Calculated properties

r²SCAN+rVV10 run on trigonal PtS4Sn [P-3m1], substitutional iodine on the sulfur site (I_S) (next to 3 Pt), 1 in 16 (remark: doubtful: the moment doesn't fit the electron count, so bands are partly filled on this k-mesh) finished: net spin magnetisation per cell = 0.812 Bohr magnetons, highest spin moment of any atom = 0.161 Bohr magnetons
r²SCAN+D3(BJ)-ATM run on tetragonal C2TiZr [P4/mmm] finished: D(E) averaged from about 0.2 eV below to about 0.2 eV above EF = 0.131 states/eV per atom